DFT results

Ge7Si5C2 [#160] by LDA => mean density of states in a window of roughly ±0.4 eV centred on E_F 0.110 states/eV per atom
PdZnIn4 [#123] by r2SCAN => mean density of states in a window of roughly ±0.4 eV centred on E_F 0.315 states/eV per atom
ZrPt6Zn5 [C2/m], neutral Pt vacancy (next to 4 Pt, 7 Zn and 1 Zr), 36-atom cell by r2SCAN+SOC => mean density of states in a window of roughly ±0.4 eV centred on E_F 0.273 states/eV per atom
Ti4Ir7Ge6 [#229], neutral Ge_Ti center, supercell of 34 atoms by LDA (remark: doubtful: the average over energy may be far from the value at the Fermi level itself, and can even change the other way) => mean density of states in a window of roughly ±0.4 eV centred on E_F 0.565 states/eV per atom
Li2InSbSe4 [I-4m2] by MS-B86bl => mean density of states in a window of roughly ±0.4 eV centred on E_F 0.130 states/eV per atom
Fe5Ge3 [#15], Mo_Fe center (site 1 of 3), 1 of 20 replaced by LDA => mean density of states in a window of roughly ±0.4 eV centred on E_F 0.838 states/eV per atom, spin polarization around the Fermi energy -37.80 %, net spin magnetisation per cell 41.29 μB, largest on-site spin moment 2.494 μB
PdCuAsO [P4/nmm] by PBEsol => mean density of states in a window of roughly ±0.4 eV centred on E_F 0.544 states/eV per atom
InGa2BAs4 [R3m], Hg substituting for In, 1 in 4 by AM05 => mean density of states in a window of roughly ±0.4 eV centred on E_F 0.092 states/eV per atom
Nb5Si3 [#69], Mg_Si center (9-fold site), 1 of 12 replaced by HSE06 => mean density of states in a window of roughly ±0.4 eV centred on E_F 0.273 states/eV per atom
URe3O12 [#229] by GAM => mean density of states in a window of roughly ±0.4 eV centred on E_F 0.430 states/eV per atom
Sr3Ni4Cu4 [#121], Cd_Cu center, 1 of 12 replaced by r2SCAN => mean density of states in a window of roughly ±0.4 eV centred on E_F 0.435 states/eV per atom
SnGe15 [#111], In_Ge center (site 1 of 6), 6.67% In-doped by PBEsol => mean density of states in a window of roughly ±0.4 eV centred on E_F 0.162 states/eV per atom
Sr2Mg4Sn3Bi [#115] by HSE06 => mean density of states in a window of roughly ±0.4 eV centred on E_F 0.125 states/eV per atom
Hf2Cu2Ga [#127] by PBEsol => mean density of states in a window of roughly ±0.4 eV centred on E_F 0.619 states/eV per atom
Ta2N [P-31m], Ag substituting for Ta, 1 in 18 by PBEsol => mean density of states in a window of roughly ±0.4 eV centred on E_F 0.361 states/eV per atom
Hf3Zn3N [Fd-3m], La substituting for Hf, 1 in 12 by HISS => mean density of states in a window of roughly ±0.4 eV centred on E_F 0.450 states/eV per atom
Hf5Zr3C8 [P3m1] by HSEsol => mean density of states in a window of roughly ±0.4 eV centred on E_F 0.154 states/eV per atom
Ag16SiGe [C2/m] by vdW-DF3-opt1 (remark: doubtful) => mean density of states in a window of roughly ±0.4 eV centred on E_F 0.265 states/eV per atom
Pd5Ge [#12] by LDA => mean density of states in a window of roughly ±0.4 eV centred on E_F 0.749 states/eV per atom
CoPd3Si4 [Pm], Au substituting for Co, 1 in 4 by OFR2 => mean density of states in a window of roughly ±0.4 eV centred on E_F 0.285 states/eV per atom
Hf3Co3Ga [#63], Sn_Ga center, 1 of 6 replaced by HSE06 => mean density of states in a window of roughly ±0.4 eV centred on E_F 0.513 states/eV per atom
Sr2Au3Zn4Al [#115] by OFR2 => mean density of states in a window of roughly ±0.4 eV centred on E_F 0.442 states/eV per atom
TiRh7 [#225], neutral Rh_Ti center, supercell of 32 atoms by rSCAN => mean density of states in a window of roughly ±0.4 eV centred on E_F 1.078 states/eV per atom
A15 Ti3Au, Na_Au center, 1 of 8 replaced by r2SCAN+D3(BJ)+SOC => mean density of states in a window of roughly ±0.4 eV centred on E_F 1.012 states/eV per atom